First-principles data

## HfMoI7 (C2/m)
r²SCAN+rVV10 results
magnetic moment per atom: 0.00 μB/atom

## orthorhombic Rb2Hg3Se4 (Ibam)
DFT-PBE results
E_form: -0.60 eV/atom

## orthorhombic YPdGa (Pnma)
DFT-PBE results
theoretical density: 7.36 g/cm³
signed distance to the hull of all other phases (positive above): -62 meV per atom
cohesive energy per atom: 4.41 eV/atom
DOS at E_F: 0.62 per eV per atom

## monoclinic Cs2Hf5O11 (C2/m)
r²SCANh results
calculated E_g (direct): 5.14 eV
bandgap calculated with spin–orbit coupling (SOC): 5.01 eV
theoretical density: 8.34 g/cm³
signed distance to the hull of all other phases (positive above): 81 meV per atom

## hexagonal HfPtGa (P63/mmc)
DFT-PBE results
theoretical density: 14.27 g/cm³
signed distance to the hull of all other phases (positive above): 94 meV per atom
cohesive energy per atom: 5.71 eV/atom
DOS at E_F: 0.56 per eV per atom

## orthorhombic Lu2Ni3AlSi4 (Ibam)
DFT-PBE results
E_form: -0.73 eV/atom

## orthorhombic CaNiAl2 (Cmcm)
DFT-PBE results
magnetic moment per atom: 0.00 μB/atom

## monoclinic NiFeO(PO4) (C2/c)
r²SCAN+U results
theoretical density: 4.29 g/cm³
signed distance to the hull of all other phases (positive above): 12 meV per atom

## tetragonal Ta4Rh5Sb5 (I-4)
DFT (r2SCAN) results
theoretical density: 10.61 g/cm³
signed distance to the hull of all other phases (positive above): -95 meV per atom
cohesive energy per atom: 5.70 eV/atom

## orthorhombic NiMnTiO4 (Imma)
DFT-PBEsol results
theoretical density: 5.09 g/cm³

## hexagonal Pm2Zn6Si3 (P-62m)
DFT (r2SCAN) results
remark: 4f levels left out
calculated bandgap: 0.00 eV

## rhombohedral Cs7Fe4Te8 (R3m)
r²SCAN+rVV10 results
theoretical density: 4.65 g/cm³
signed distance to the hull of all other phases (positive above): -17 meV per atom
cohesive energy per atom: 3.24 eV/atom